Computed values

We ran r²SCAN + Landauer transport on interstitial F at the Σ7 (321)[-111] symmetric tilt grain boundary in CsCl-type NiAl (1.09 at/nm² of solute) (remark: this method missed its lab check on pure metals' clean boundaries; may not be converged) and found that its added area-specific resistance vs. the undoped boundary is 0.104 fΩ m², its resistance-area product is 0.843 fΩ m², its mean electron reflection probability is 46.8 % and its specific Landauer conductance (per unit area) is 0.5551 ×10¹⁵ S/m².